{"compound": "tetragonal (P42/nmc) HfO2 with Y on 12.5% of the cation sites and Mo on 6.25% of the cation sites", "system": "stress-free, one quasi-random Hf26Y4Mo2O64 cell", "method": "r2SCAN+rVV10", "remark": "the tetragonal cell is distorted, and is tetragonal only on average", "mean atomic charge of Y from Bader analysis [e]": 2.26, "mean atomic charge of Hf from Bader analysis [e]": 2.74, "mean atomic charge of Mo from Bader analysis [e]": 2.85, "mean atomic charge of O from Bader analysis [e]": -1.34}
{"compound": "O on C's site near the interface of SiO2 on the polar faces of 4H-SiC", "system": "0.1 Å into the amorphous SiO2 from interface 2, the C face, (000-1), of 4H-SiC against SiO2, at a site bonded to 4 Si, Fermi level at the VBM of 4H-SiC, against O2 molecules and graphite", "method": "HISS", "remark": "one site in one model; not checked against measurements", "E^f (q = +2) [eV]": -4.50, "E^f (q = +1) [eV]": -2.53, "E^f (q = 0) [eV]": -0.39}
{"compound": "Mg impurity at the Σ19 (331)/[1-10] symmetric tilt boundary of fcc Cu", "system": "substituting for Cu, 0.9 solute atoms per nm²", "method": "PBEsol + Landauer transport", "remark": "the same calculation in r2SCAN missed its lab check on pure metals' clean boundaries; may not be converged", "segregation-induced change in GB specific resistance [fΩ m²]": -0.002, "area-normalized resistance [fΩ m²]": 0.249, "electron reflection coefficient R (mean) [%]": 22.4, "area-normalised Landauer conductance, G/A [×10¹⁵ S/m²]": 0.8981}
{"compound": "anatase TiO2", "space_group": "I4_1/amd", "system": "vanadium on the Ti site, net spin 1 μB at charge 0 and 2 μB at charge -1", "method": "DD-r2SCAN + one-dimensional multiphonon theory with HSE06 coupling", "remark": "such values missed their lab check badly, and real capture can be far faster", "electron capture cross-section σ_n at 300 K via direct multiphonon emission, defect charge q = 0 before capture [cm²]": 4e-14}
{"compound": "the reaction Hf(CH3)2Cp2* + H* → Hf(CH3)2(Cp)* + CpH* on Si-terminated HfSi(210) (axes b < c < a)", "method": "RPBE//rev-vdW-DF2", "remark": "only an estimate, as no saddle converged", "activation energy E_a (reference: reactants adsorbed separately) [eV]": 1.70}
{"compound": "monoclinic HfO2", "system": "Sn on the Hf site adjacent to Sn on the Hf site (Sn_{Hf}–Sn_{Hf}), charge +1, spin 1/2, about C1 symmetry, nucleus: Hf with 7 O at 2.04 to 2.24 Å, 2.24 Å from the atom with the most spin", "method": "DD-PBE0 on HSE06 geometries", "N↑ − N↓ in the atom's Voronoi cell [electrons]": -0.012}
{"compound": "NiAl(001)/KNbO3(001)/NiAl(001) capacitor (P4mm film, Ni-terminated electrodes) under short-circuit boundary conditions", "system": "16 cation planes thick, ending in NbO2 below and KO above, CsCl-type NiAl strained to fit the film, abrupt single-domain model", "method": "r2SCAN+rVV10", "remark": "not checked against measurements", "electrode ε_2 (lower principal value, matched to film, tensile +) [%]": -1.7, "max. principal electrode strain for lattice matching to the film (tensile > 0) [%]": -1.7}
{"compound": "clean Mo(110)", "system": "band of the C-H stretch of CH bonded to two C and Co (the lower in wavenumber of 2 such; 2 modes per cell) at the reacting site after the step CoCp(CO)2 → Co(C5H5)(CO)* + CO*, 1.1 nm² cell", "method": "rev-vdW-DF2", "remark": "not checked against measurements; the product may have lower forms", "IR band intensity per simulation cell (electric field along the surface normal) [km/mol]": 0.0}
{"compound": "FeCo", "space_group": "Pm-3m", "system": "in tension along [110], other stresses relaxed", "method": "DFT-PBEsol", "frequency of the softest non-translational phonon mode in a small supercell under 10% tensile strain (negative values denote imaginary modes) [THz]": 2.95, "frequency of the softest non-translational phonon mode in a small supercell under 12.5% tensile strain (negative values denote imaginary modes) [THz]": 2.15}
{"compound": "HfC", "space_group": "Fm-3m", "system": "Au migration by the vacancy mechanism, on C's site, paired with a vacancy of C", "method": "PBEsol on r2SCAN geometries", "remark": "the same calculation in r2SCAN missed its lab check", "activation energy of diffusion at a fixed vacancy concentration [eV]": 3.62}
{"compound": "amorphous InGaZnO4 with 6.9 OH per nm²", "system": "band of the bend of OH bonded to Ga and In (the 2nd highest in wavenumber of 4 such; one mode per cell) at the reacting site after the step O-H* + O-WF5* → (O)2WF4* + HF (earlier: WF6 binds at O-H and loses F as HF), 1.2 nm² cell", "method": "DFT-PBEsol", "remark": "such values missed their lab check in r2SCAN+rVV10; one small patch, and a learned potential made the glass; the product may have lower forms", "harmonic normal-mode frequency [1/cm]": 1035}
{"compound": "TiN(111) slab with a full monolayer of NH at the lattice sites of the next N layer", "system": "band of the symmetric Mo-O stretch of O bonded to Mo (one mode per cell) at the reacting site after the step N-H* + MoO2Cl2 → N-MoO2Cl* + HCl, 0.9 nm² cell", "method": "DFT-PBEsol", "remark": "an idealized termination; the product may have lower forms", "average length of the bonds undergoing the stretching vibration [Å]": 1.717}